First-principles data

We ran SevenNet-l3i5 (machine-learned potential) on Y2Au2Bi (space group P4/mbm) and found that its ΔE_f is -0.8 eV atom⁻¹.

When Nb5 V1 (space group C2/m, #12) is calculated with HSE06 (remark: doubtful: it includes the strain energy of another functional's geometry), the ΔE_f is 0.0 eV atom⁻¹.

When S1 Sc4 (space group R-3m, #166) is calculated with HSE06 (remark: doubtful: it includes the strain energy of another functional's geometry), the ΔE_f is -0.8 eV atom⁻¹.

We ran HSE06 on AlB2-type BaGa2 (space group P6/mmm, #191) (remark: doubtful: it includes the strain energy of another functional's geometry) and found that its ΔE_f is -0.5 eV atom⁻¹.

We ran BEEF-vdW on As2 In5 Sb1 Sn1 Te1 (space group P1, #1) (remark: doubtful: it includes the strain energy of another functional's geometry) and found that its ΔE_f is -0.1 eV atom⁻¹.

We ran HSE06 on ZrTi3C2S2 (space group P3m1) (remark: doubtful: it includes the strain energy of another functional's geometry) and found that its ΔE_f is -1.4 eV atom⁻¹.

We ran HSE06 on Bi2 Co2 Sc1 Ta1 (space group Pmn2_1, #31) (remark: doubtful: it includes the strain energy of another functional's geometry) and found that its ΔE_f is -0.2 eV atom⁻¹.

When Cd1 Pd3 Pt1 Zn1 (space group I4/mmm, #139) is calculated with PBEsol, the ΔE_f is -0.3 eV atom⁻¹.